An atomically thin sheet of Sb2S3 (in-plane strain: +0.5%, biaxial) was studied in GGA-PBEsol, where its avg. NN distance r_NN equals 2.699 Å, its z_max − z_min of the atomic positions equals 6.430 Å, its shortest bond length from Sb to its first coordination sphere equals 2.658 Å and its maximum distance from Sb to its first-shell neighbors equals 2.867 Å.
Within rev-vdW-DF2, W2Mo2SeTe7 [P3m1, No. 156] (+2.4% [1-100]/[0001] shear strain) is found to have an avg. NN distance r_NN of 2.708 Å, a shortest bond length from Te to its first coordination sphere of 2.729 Å and a maximum distance from Te to its first-shell neighbors of 2.748 Å.
TiSnSe4 [P3m1] (+2% biaxial strain in the (0001) plane, other dimensions held) was studied in PBE+D3(BJ), where its avg. NN distance r_NN equals 2.655 Å, its shortest bond length from Se to its first coordination sphere equals 2.599 Å and its maximum distance from Se to its first-shell neighbors equals 2.710 Å.
Within GGA-PBEsol, RbGaO2 [Fd-3m, No. 227] ((001)-plane biaxial strain: +2%, cell clamped out of plane) is found to have an avg. NN distance r_NN of 2.246 Å, a shortest bond length from Rb to its first coordination sphere of 3.479 Å and a maximum distance from Rb to its first-shell neighbors of 3.669 Å.
Within GGA-PBE, CaFeO2 [P4/mmm] (on the lattice of CaCuO2) is found to have an avg. NN distance r_NN of 2.083 Å and an avg. NN distance at the Fe site (4 neighbors) of 1.939 Å.
Within PBE+D3(BJ), HfSeTe [P-3m1] (on the lattice of MoSeTe) is found to have an avg. NN distance r_NN of 2.687 Å and an avg. NN distance at the Hf site (6 neighbors) of 2.740 Å.
An atomically thin sheet of SnSSe (cell parameters taken from PtSSe) was studied in GGA-PBEsol, where its avg. NN distance r_NN equals 2.590 Å, its z_max − z_min of the atomic positions equals 3.296 Å and its avg. NN distance at the Sn site (6 neighbors) equals 2.611 Å.
Within rev-vdW-DF2, MnBiTe3 [C2/m, No. 12] (+3% [001]/[010] shear strain) is found to have an avg. NN distance r_NN of 2.757 Å, a shortest bond length from Bi to its first coordination sphere of 3.065 Å and a maximum distance from Bi to its first-shell neighbors of 3.105 Å.
An atomically thin sheet of ReSSe was studied in GGA-PBE, where its avg. NN distance r_NN equals 2.450 Å, its z_max − z_min of the atomic positions equals 3.421 Å, its unit-cell edge length a equals 3.129 Å and its avg. NN distance at the Re site (6 neighbors) equals 2.491 Å.
Within GGA-PBE, CdInAlO4 [R3m] (+2% uniaxial strain along [0001], other dimensions held) is found to have an avg. NN distance r_NN of 2.039 Å, a shortest bond length from Al to its first coordination sphere of 1.882 Å and a maximum distance from Al to its first-shell neighbors of 1.941 Å.
MnFe4Co2 [Fmm2] (+1.6% biaxial strain in the (001) plane, other dimensions held) was studied in GGA-PBE, where its avg. NN distance r_NN equals 2.460 Å, its shortest bond length from Fe to its first coordination sphere equals 2.450 Å and its maximum distance from Fe to its first-shell neighbors equals 2.496 Å.
Au2Ag [P6_3/mmc, No. 194] (cell parameters taken from Au2Cu) was studied in GGA-PBEsol, where its avg. NN distance r_NN equals 2.607 Å and its avg. NN distance at the Ag site (11 neighbors) equals 2.768 Å.
Within GGA-PBEsol, MgAl2O4 [Fd-3m, No. 227] (cell parameters taken from MgRh2O4) is found to have an avg. NN distance r_NN of 2.018 Å and an avg. NN distance at the Al site (6 neighbors) of 2.009 Å.
TlSbZr2O6 [Amm2, No. 38] (cell parameters taken from TlSbTi2O6) was studied in GGA-PBEsol, where its avg. NN distance r_NN equals 2.022 Å and its avg. NN distance at the Zr site (4 neighbors) equals 1.976 Å.
Within GGA-PBE, tetragonal BaTiO3 (ε = +2.4% along [001], all other strain components zero) is found to have an avg. NN distance r_NN of 2.091 Å, a shortest bond length from Ti to its first coordination sphere of 1.803 Å and a maximum distance from Ti to its first-shell neighbors of 2.012 Å.
Hf3Ru2CoAs3 [Amm2, No. 38] ((001)-plane biaxial strain: +1.5%, cell clamped out of plane) was studied in GGA-PBE, where its avg. NN distance r_NN equals 2.559 Å, its shortest bond length from Ru to its first coordination sphere equals 2.529 Å and its maximum distance from Ru to its first-shell neighbors equals 3.078 Å.
TiWO5 [Amm2] (+4.5% shear strain between [100] and [010]) was studied in GGA-PBEsol, where its avg. NN distance r_NN equals 1.884 Å, its shortest bond length from W to its first coordination sphere equals 1.815 Å and its maximum distance from W to its first-shell neighbors equals 2.001 Å.
Within DFT-LDA, TiFePt2Ni4 [Pmmm, No. 47] (cell parameters taken from MnFePt2Ni4) is found to have an avg. NN distance r_NN of 2.527 Å and an avg. NN distance at the Ti site (12 neighbors) of 2.563 Å.
Within GGA-PBE, VCrMo2N4 [P-3m1, No. 164] ((0001)-plane biaxial strain: -3.6%, cell clamped out of plane) (remark: doubtful) is found to have an avg. NN distance r_NN of 2.041 Å, a shortest bond length from N to its first coordination sphere of 1.999 Å and a maximum distance from N to its first-shell neighbors of 2.138 Å.
Within GGA-PBEsol, pyrite-type ZnSe2 (ε = -3% along [110], all other strain components zero) is found to have an avg. NN distance r_NN of 2.439 Å, a shortest bond length from Zn to its first coordination sphere of 2.572 Å and a maximum distance from Zn to its first-shell neighbors of 2.622 Å.
Within rev-vdW-DF2, Ge7SiC8 [P3m1, No. 156] ((0001)-plane biaxial strain: +1.6%, cell clamped out of plane) is found to have an avg. NN distance r_NN of 1.906 Å, a shortest bond length from Si to its first coordination sphere of 1.855 Å and a maximum distance from Si to its first-shell neighbors of 1.909 Å.
Within r2SCAN meta-GGA, LiIrGa2 [Fm-3m, No. 225] ((001)-plane biaxial strain: +3%, cell clamped out of plane) is found to have an avg. NN distance r_NN of 2.664 Å, a shortest bond length from Ga to its first coordination sphere of 2.664 Å and a maximum distance from Ga to its first-shell neighbors of 2.664 Å.
W5Ge3Si7 [Fmm2] (+2% uniaxial strain along [100], other dimensions held) was studied in GGA-PBE, where its avg. NN distance r_NN equals 2.618 Å, its shortest bond length from Ge to its first coordination sphere equals 2.611 Å and its maximum distance from Ge to its first-shell neighbors equals 2.732 Å.
ScZnAlO4 [R3m, No. 160] ((0001)-plane biaxial strain: +1.5%, cell clamped out of plane) was studied in DFT-LDA, where its avg. NN distance r_NN equals 1.924 Å, its shortest bond length from Zn to its first coordination sphere equals 1.943 Å and its maximum distance from Zn to its first-shell neighbors equals 1.980 Å.
Within GGA-PBEsol, TiNiSi2 [P4/mmm, No. 123] ((110)-plane biaxial strain: +1.5%, cell clamped out of plane) is found to have an avg. NN distance r_NN of 2.600 Å, a shortest bond length from Si to its first coordination sphere of 2.600 Å and a maximum distance from Si to its first-shell neighbors of 2.706 Å.
Within GGA-PBE, ScN [P63mc] (on the lattice of InN) is found to have an avg. NN distance r_NN of 2.175 Å and an avg. NN distance at the Sc site (4 neighbors) of 2.188 Å.
Within GGA-PBE, CoNi3B2 [Fmm2, No. 42] (ε = +3% along [001], all other strain components zero) is found to have an avg. NN distance r_NN of 2.140 Å, a shortest bond length from Co to its first coordination sphere of 2.129 Å and a maximum distance from Co to its first-shell neighbors of 2.729 Å.
Within PBE+D3(BJ), W4SSe7 [P3m1, No. 156] ((0001)-plane biaxial strain: +2%, cell clamped out of plane) is found to have an avg. NN distance r_NN of 2.527 Å, a shortest bond length from S to its first coordination sphere of 2.439 Å and a maximum distance from S to its first-shell neighbors of 2.439 Å.
Within GGA-PBE, CaWO4 [I4_1/a, No. 88] ((001)-plane biaxial strain: -3%, cell clamped out of plane) is found to have an avg. NN distance r_NN of 1.894 Å, a shortest bond length from O to its first coordination sphere of 1.793 Å and a maximum distance from O to its first-shell neighbors of 1.793 Å.
HfZrTi2O8 [C2/m, No. 12] ((100)-plane biaxial strain: +1%, cell clamped out of plane) was studied in r2SCAN meta-GGA, where its avg. NN distance r_NN equals 2.004 Å, its shortest bond length from Hf to its first coordination sphere equals 2.065 Å and its maximum distance from Hf to its first-shell neighbors equals 2.104 Å.
InGa3O6 [R3, No. 146] ((0001)-plane biaxial strain: +2.4%, cell clamped out of plane) was studied in GGA-PBEsol, where its avg. NN distance r_NN equals 1.988 Å, its shortest bond length from Ga to its first coordination sphere equals 1.960 Å and its maximum distance from Ga to its first-shell neighbors equals 2.147 Å.
HfTi2N3 [C2/m, No. 12] ((001)-plane biaxial strain: +3%, cell clamped out of plane) was studied in GGA-PBEsol, where its avg. NN distance r_NN equals 2.147 Å, its shortest bond length from Ti to its first coordination sphere equals 2.080 Å and its maximum distance from Ti to its first-shell neighbors equals 2.341 Å.